At the r²SCAN+rVV10 with HSE06 band edges level, the fluorine interstitial in Al4Sb3As (space group P-43m) (chemically ordered alloy) (remark: a lower state may be missing; spin-orbit coupling matters here, and is left out) shows a trap level Et − Ev (-/+) of 0.19 eV and a trap depth Ec − Et (-/+) of 1.23 eV. At the HISS level, interstitial W in monoclinic HfO2 (space group P21/c) (net spin 0 μB at charge +4 and 1 μB at charge +3) (remark: the spin is unsure; an unsure charge correction; this method missed its lab check) shows a trap level Et − Ev (3+/4+) of 2.89 eV and a trap depth Ec − Et (3+/4+) of 3.68 eV. At the HSE06 hybrid DFT level, a substitutional technetium impurity at the aluminum site in sapphire (Al2O3) (M_tot = 3 μ_B at q = +1, M_tot = 2 μ_B at q = 0) shows a trap level Et − Ev (0/+) of 3.96 eV and a trap depth Ec − Et (0/+) of 4.15 eV. According to HSE06 hybrid DFT, a substitutional boron impurity at the silicon site complexed with a silicon vacancy in 4H-SiC (charge-state-specific ground-state geometry) (remark: the spin is unsure; the pair may not be bound; not checked against measurements) has a trap level Et − Ev (2-/-) of 1.77 eV, a pressure coefficient of the (-1/-2) transition level relative to the valence band maximum of -4 meV/GPa and a pressure coefficient of the depth of the (-1/-2) charge transition level below the conduction band edge of 6 meV/GPa. At the DD-r²SCAN level, a substitutional gallium impurity at the indium site complexed with an oxygen interstitial in bixbyite In2O3 (space group Ia-3) (charge-state-specific ground-state geometry) (remark: not checked against measurements) shows a trap level Et − Ev (0/+) of 1.52 eV, a pressure coefficient of the (+1/0) transition level relative to the valence band maximum of -10 meV/GPa and a pressure coefficient of the depth of the (+1/0) charge transition level below the conduction band edge of 46 meV/GPa. According to dielectric-dependent range-separated hybrid r²SCAN, substitutional defect Zn_Hf in an unsupported 1T-HfS2 sheet one monolayer thick (remark: one charge is never the lowest in HSE06 (negative U); such values missed their lab check) has a trap level Et − Ev (-/0) of 1.78 eV, a trap depth Ec − Et (-/0) of 1.28 eV, a position of the 0/-1 defect transition level relative to E_vac of -5.72 eV, a trap level Et − Ev (2-/-) of 1.26 eV, a trap depth Ec − Et (2-/-) of 1.80 eV and a position of the -1/-2 defect transition level relative to E_vac of -6.24 eV. According to G₀W₀@r²SCAN + r²SCAN+rVV10 relaxation energies, a substitutional tin impurity at the zinc site in MgZnSe2 (space group P-4m2) (chemically ordered alloy) (remark: the host's gap may be too narrow; not converged with the cell's size; not checked against measurements) has a trap level Et − Ev (+/2+) of 1.53 eV and a trap level Et − Ev (0/+) of 1.88 eV. According to DD-r²SCAN, a substitutional carbon impurity at the silicon site complexed with a substitutional carbon impurity at the silicon site in β-Si3N4 (space group P63/m) (total spin moment of 1 μB in the +1 charge state and 0 μB in the 0 charge state, with a metastable structure in the 0 charge state) (remark: the pair isn't bound at some charges) has a trap level Et − Ev (0/+) of 2.06 eV and a trap depth Ec − Et (0/+) of 4.89 eV.